Simulation summary

Compound, Space group, Case, Method, Remark, Result
Mg3CaSr2, P4/mmm, -, PBEsol, without LO-TO splitting, ω_max(Γ) 190 cm⁻¹
VMoP2, P-3m1, "neutral V vacancy, 36-atom cell", PBEsol, -, N(E) within ~0.4 eV of E_F 0.462 states/eV per atom
YFe2Ge2, I4/mmm, "(100) surface, 3.9 Å film", r2SCAN, -, net magnetization 0.89 μB/atom
CrTa2Se6, C2/m, "sheet, 2 ML", rVV10, -, cleavage energy E_cl 0.43 J/m^2
SnSTe, I41md, "S_Sn× defect, 24 atoms per supercell", r2SCAN, -, N(E) within ~0.4 eV of E_F 0.243 states/eV per atom
In5Te2SeS2, R-3m, -, PBEsol, -, c44 17.55 GPa; VRH Poisson's ratio 0.366; polycrystalline P-wave velocity 3.358 km/s; aggregate shear-wave velocity V_S 1.543 km/s; Debye characteristic temperature from elastic data 176.5 K
BeAs2, P21/c, -, PET-OMat-S (machine-learned potential), -, mean atomic volume 19.7 Å³ per atom
Zn5Sr2Ge3, Cmm2, -, r2SCAN, -, N(E) within ~0.4 eV of E_F 0.239 states/eV per atom
MgAg2SnSe4, I-42m, -, HISS, doubtful, theoretical largest energy gap near the Fermi level 1.547 eV
NbMoS3Se, Cm, -, HSE06+D3(BJ), -, N(E) within ~0.4 eV of E_F 0.219 states/eV per atom; spin polarisation near the Fermi level 7.07 %; largest atomic spin magnetic moment 0.364 μB
Mg6Se2STe3, P31m, -, PBEsol, -, aggregate shear-wave velocity V_S 1.945 km/s; Debye characteristic temperature from elastic data 212.5 K
Al2B4PAs5, Cm, "V_As× defect (site 4 of 5), 36-atom supercell, elemental reference states", WC, doubtful: it includes the strain energy of another functional's geometry, energy of formation 2.36 eV
IrYO5, C2/c, -, MS-B86bl, -, N(E) within ~0.4 eV of E_F 0.606 states/eV per atom
AtBr2Cl, Cmc21, -, PET-MAD-S 1.6+D3(BJ) (machine-learned potential), -, modulus of rigidity (Hill average) 6.45 GPa; E_Hill 16.54 GPa; frequency of the highest optical mode at Γ in the computed cell 265.8 cm⁻¹; mixing enthalpy with respect to Cmc21 AtCl3 and Cmc21 AtBr3 -8.074 meV per atom; VRH Poisson's ratio 0.283
Bi2STeI2, -, sheet, MS-B86bl, doubtful, valence band maximum below the vacuum level 6.10 eV
Ir2CaBaN2, P-4m2, "Na_Ca defect, 1 of 4 replaced", r2SCAN, -, a 3.738 Å; length of lattice vector c 7.930 Å; average distance from the dopant site to its 4 nearest neighbors 2.534 Å; relative change in volume per atom -0.263 %
Ni6Y2B, -, "(111) film, about 9 Å thick, orientation given in the ordered crystal's axes, with lanthanum in place of the outermost yttrium", r2SCAN, -, vacuum work function 2.93 eV
AgCsTeCl6, P312, -, r2SCAN, doubtful, directionally averaged hole effective mass (harmonic mean) 4.698 m_e
Sn4S3Se3Te2, Pm, -, r2SCAN+rVV10, -, N(E) within ~0.4 eV of E_F 0.186 states/eV per atom
VNbHf2N4, Cm, "(0 1 0) slab, 4.7 Å slab", PBEsol, -, vacuum work function 3.74 eV
CrSi, P4/nmm, "neutral C interstitial, 32-atom cell", vdW-DF3-opt1, -, N(E) within ~0.4 eV of E_F 0.458 states/eV per atom
InLaSe2, R-3m, -, r2SCAN, -, theoretical band-gap energy 1.41 eV
Mg2Sr3BaSi4O14, Cm, -, SevenNet-0 (machine-learned potential), -, E_form -3.02 eV per atom
RuInO4, -, "(001) film, about 8 Å thick (on the ordered crystal's own axes), with Se for the outermost O", PBEsol+DMFT, -, largest long-lived d-shell local moment in the paramagnetic state 0.888 μB; largest instantaneous d-electron local moment 1.727 μB; effective mass enhancement 1.815